Calculated properties

[r2SCAN meta-GGA] MoC in F-43m, cubic: density of states N(E) averaged over approximately EF ± 0.2 eV = 0.623 states/eV per atom, mean carrier speed at the Fermi energy = 3.713 10⁵ m/s, G_VRH = 36.98 GPa, Young's modulus E in the Hill approximation = 105.7 GPa, relative energy E_rel vs. the WC-type polymorph = 577.3 meV/atom, Poisson's ratio (Voigt–Reuss–Hill average) = 0.429 [observed: MoC (hexagonal): Poisson's ratio = 0.204]